The (101) surface of AgTlI2 (I4/mcm) (11.1 Å film) was studied in DFT-PBEsol, where its E_vac − E_VBM equals 5.67 eV.
Within r2SCAN+D3(BJ), a Hf2 In3 Ti4(100) slab (C2/m) (13.8 Å slab) is found to have a surface energy of 2.06 J/m2.
The (100) surface of IrAu2Zn5 (I4/mmm) (4.0 Å film) was studied in DFT-r2SCAN, where its density of states within about 0.2 eV of the Fermi energy equals 0.307 states/eV per atom.
A Mn-for-Ti substitution (site 1 of 4) in Mo3 Ti5 (Pmm2) (sublattice concentration 1/20) was studied in DFT-PBEsol, where its substitutional energy equals -0.05 eV.
Within DFT-r2SCAN, the (110) surface of SrCa3Zn2 (P4mm) (7.9 Å film) is found to have a vacuum work function of 2.85 eV.
Within HISS, the (100) surface of LaSeCl (Pnma) (18.8 Å film) (remark: doubtful: it includes the strain energy of another functional's geometry) is found to have a surface energy of 0.72 J/m2.
Within DFT-PBEsol, a C-for-N substitution in Mn3 N1 Sn1 (Pm3̄m) (sublattice concentration 1/7) is found to have a substitutional energy of 0.67 eV.
Within HSE12s, an Ag2 Cl6 Zr1(0001) slab (R3̄) (11.7 Å slab) is found to have an EA of 4.11 eV.